compound & system & functional & remark & E_mix (reference: InS and InTe sheets of the same type) [meV/atom] \\
\hline
ordered InTe0.25S0.75 & freestanding sheet & LDA & doubtful: it includes the strain energy of another functional's geometry & 6.685 \\